Simulation summary

1. low-density a-InGaZnO$_4$ model with ρ = 5.24 g·cm⁻³, Ga atom (bonded to 4 O; 2.41 Å from the defect) at interstitial H (charge -1; as a hydroxyl; nearest metals Ga at 2.4 Å, Zn at 2.5 Å, Ga at 2.6 Å, Zn at 2.6 Å and Zn at 3.0 Å): HSE06 on r2SCAN geometries (remark: such values missed their lab check; a learned potential made the glass; metals trap two of the electrons, and in HSE06 such forms are almost never as stable as charge +1; includes a lasting rearrangement of the glass) gallium-71 quadrupolar coupling C_Q 37.1 MHz